Simulation summary

With PET-MAD-S 1.6 (machine-learned potential), we obtain for K4TaNb3S12 (space group R3m) (remark: doubtful: the cell and its end members may not have kept one structure) an energy of mixing from KNbS3 and KTaS3 in the R3m structure of 0.212 meV/atom.